Zn0.75Mg0.25TiO3 (R-3, #148), random mixed crystal / DFT (r2SCAN) / mean nearest neighbour distances (Zn–O): 2.12 Å / mean nearest neighbour distances (Mg–O): 2.10 Å
monoclinic F7SrTa (P21/m, #11), Ti substitutional on Ta / r2SCAN with HSE06 band edges / transition level above valence band (+1/0): 0.76 eV / transition level below conduction band (+1/0): 7.08 eV / transition level above valence band (0/-1): 2.15 eV / transition level below conduction band (0/-1): 5.70 eV / transition level above valence band (-1/-2): 7.53 eV / transition level below conduction band (-1/-2): 0.32 eV
monoclinic Ca2O6PtSn (P21/c, #14), Pt on the Sn site, in the growth that favours it most / r2SCAN with HSE06 band edges / formation energy with Fermi level at valence band top (charge +1): 0.13 eV / formation energy with Fermi level at valence band top (charge 0): 0.24 eV / formation energy with Fermi level at valence band top (charge -1): 2.61 eV / formation energy with Fermi level at valence band top (charge -2): 5.32 eV
monoclinic P3Sr (C2/m, #12), neutral P vacancy, site 8j at 0.14 0.25 0.82, P-rich / DFT (r2SCAN) / formation energy: 1.3 eV
Mg2InPN4 (Pmn21), (230) surface, ending in MgIn (out of Mg4In2P2N4) over N, N, Mg3InP2N4 (out of Mg4In2P2N4) and N / DFT (r2SCAN) / filled surface states above valence top: 0.25 eV / empty surface states below conduction bottom: 0.32 eV / tensile surface stress averaged over directions: 0.2 N/m
tetragonal AsCa2O12W2Y(103) slab (I41/a, #88), terminated by Ca2YO2 over O / DFT (r2SCAN) / filled surface states above valence top: 0.45 eV / tensile surface stress averaged over directions: 0.5 N/m
triclinic Ca4N4Ti (P-1, #2), N vacancy, site 2i at 0.03 0.29 0.89 / r2SCAN with HSE06 band edges (remark: further charges may be stable) / unpaired electrons (charge +3): 0.00 / unpaired electrons (charge +1): 0.00 / unpaired electrons (charge 0): 1
In7AlP8 (F-43m), interstitial P / r2SCAN+rVV10 with HSE06 band edges / zero phonon line (hole capture at charge -1): 1.33 eV / relaxation energy (hole capture at charge -1): 0.28 eV / mean phonon energy (hole capture at charge -1): 34 meV / lower bound on the Huang Rhys factor (hole capture at charge -1): 8.2 / classical barrier to nonradiative capture (hole capture at charge -1): 1.00 eV / emission peak if radiative (hole capture at charge -1): 1.05 eV